First-principles data

Crystal & Symmetry & Case & Functional & Result \\
\hline
BaPbZr₂O₆ (barium lead zirconium oxide) & Amm2 & under 9 GPa & DFT-PBEsol & calculated band gap 3.57 eV \\
L10 ZnPd & P4/mmm & - & DFT (LDA) & calculated band gap 0.00 eV \\
CoZnAl & F-43m & - & DFT-PBE & volume 14.8 Å³/atom \\
Zn2STe & P3m1 & -2.25% biaxial strain in the (11-20) plane, other dimensions held & HSE06@PBE & calculated smallest direct gap 1.108 eV \\